First-principles data

[r²SCAN] La-Sc-Ga compound LaSc2Ga3 (space group No. 123): interband ε_2 at 3 eV = 15, interband ε_2 at 5 eV = 7.1
[r²SCAN+rVV10] radium lead bromide (RaPb3Br8) (space group No. 221): average QTAIM atomic volume of Ra = 30.5 Å^3, average QTAIM atomic volume of Pb = 25.5 Å^3, average QTAIM atomic volume of Br = 36.5 Å^3
[r²SCAN] NiSnSe (space group Pca21): number of electrons in occupied 3d states per Ni atom = 8.8, E_F-referenced center of mass of the occupied Ni 3d partial DOS = -2.00 eV, number of electrons in occupied 5s states per Sn atom = 1.6, E_F-referenced center of mass of the occupied Sn 5s partial DOS = -7.05 eV, number of electrons in occupied 5p states per Sn atom = 2.4, E_F-referenced center of mass of the occupied Sn 5p partial DOS = -3.43 eV
[r²SCAN] lithium scandium tin germanide (Li3Sc3SnGe2) (space group No. 189): (V_xx − V_yy)/V_zz at the Sn site = 0.00, principal component of the electric field gradient at the germanium site = -1.26 ×10²¹ V/m², (V_xx − V_yy)/V_zz at the Ge site = 0.00, Ge quadrupolar coupling constant C_Q (absolute value) = 5.97 MHz, highest pure quadrupole resonance frequency of germanium = 0.995 MHz